Simulation summary

KBiP2S6 in P21; r²SCAN; magnetization M: 0.00 μB per atom
monoclinic Na$_2$InIrS$_4$ in P2/c; r²SCAN; magnetization M: 0.00 μB per atom
monoclinic CoIrSb$_6$ in C2/m; r²SCAN; magnetization M: 0.00 μB per atom
orthorhombic Pt$_2$TiO$_6$ in P2$_1$2$_1$2; r²SCAN+U; magnetization M: 0.00 μB per atom
trigonal Ta$_8$MoGa$_2$Sn in P$\bar{3}$m1; r²SCAN; magnetization M: 0.00 μB per atom
rhombohedral BeSi$_4$C$_4$ in R3m; r²SCAN; magnetization M: 0.00 μB per atom
orthorhombic MgV$_2$Co$_3$Sb$_3$ in Imm2; r²SCAN; magnetization M: 0.00 μB per atom
triclinic SbSeS$_5$ in P1; r²SCAN+rVV10; magnetization M: 0.00 μB per atom
tetragonal CsSH in I4/m; r²SCAN; magnetization M: 0.00 μB per atom
trigonal Ir$_2$WO$_6$ in P$\bar{3}$1m; r²SCAN+U; magnetization M: 0.00 μB per atom
beta-Sn in I41/amd; r²SCAN; magnetization M: 0.00 μB per atom
orthorhombic Tl$_2$SiO$_3$ in Cmc2$_1$; r²SCAN; magnetization M: 0.00 μB per atom
rhombohedral Mg$_3$TaO$_2$N$_2$ in R$\bar{3}$m; r²SCAN; magnetization M: 0.00 μB per atom
hexagonal CsMgH$_3$ in P6$_3$/mmc; r²SCANh; magnetization M: 0.00 μB per atom
Ba2SrIr2O9 in P63/mmc; HSE06 (remark: the magnetic order is undecided); magnetization M: 0.00 μB per atom
LaGaAlN3 in Cc; r²SCAN; magnetization M: 0.00 μB per atom